We ran HSE06 on the H–vacancy complex (H_i–V_O) in monoclinic hafnium oxide [P21/c] (on the O site with 3 Hf neighbours at a mean 2.08 Å, net spin 1 μB at charge +2 and 0 μB at charge +1, in a metastable form at charge +2) (remark: one charge is never the lowest (negative U); the pair isn't bound at some charges; such energies were too low in their lab check) and found that its Eem^vert (e⁻ capture, initial q = +2) is 4.46 eV.

When Hf-site Ge (GeHf) in HZO [Pc] (net spin 1 μB at charge -1 and 0 μB at charge -2) is calculated with DD-r²SCAN (remark: one charge is never the lowest (negative U); the host also self-traps holes; such values missed their lab check), the vertical emission energy for recombination of a valence band hole with the defect in charge state -2 is 2.78 eV and the vertical optical ionization energy, hole to the valence band, initial charge state -1 is 5.39 eV.

When the H–Mg complex (H_i–Mg_Al) in sapphire (alumina) (net spin 1 μB at charge -1 and 0 μB at charge -2, in a metastable form at charge -1) is calculated with HISS (remark: one charge is never the lowest (negative U); the pair isn't bound at some charges; such values missed their lab check), the Eem^vert (e⁻ capture, initial q = -1) is 0.85 eV, the vertical photoionization energy for electron emission from charge state -2 is 6.31 eV, the vertical emission energy for recombination of a valence band hole with the defect in charge state -2 is 3.13 eV and the vertical optical ionization energy, hole to the valence band, initial charge state -1 is 8.60 eV.

When the Mg–C complex (MgSi–CSi) in 4H-silicon carbide (on the hexagonal site of Si and the quasi-cubic site of Si, net spin 2 μB at charge 0 and 1 μB at charge -1, in a metastable form at charge -1) is calculated with HSE06 (remark: the spin is unsure; such energies were too low in their lab check), the Eem^vert (e⁻ capture, initial q = 0) is 2.01 eV, the vertical photoionization energy for electron emission from charge state -1 is 2.71 eV, the vertical emission energy for recombination of a valence band hole with the defect in charge state -1 is 0.43 eV and the vertical optical ionization energy, hole to the valence band, initial charge state 0 is 1.13 eV.

When the H–Fe complex (H_i–Fe_Ga) in monoclinic gallium oxide (on the Ga site with 6 O neighbours at a mean 2.00 Å, net spin 5 μB at charge +1 and 4 μB at charge 0, in a metastable form at charge +1) is calculated with r2SCAN (remark: the host also self-traps holes; such energies were too low in their lab check), the vertical emission energy for recombination of a valence band hole with the defect in charge state 0 is 1.63 eV.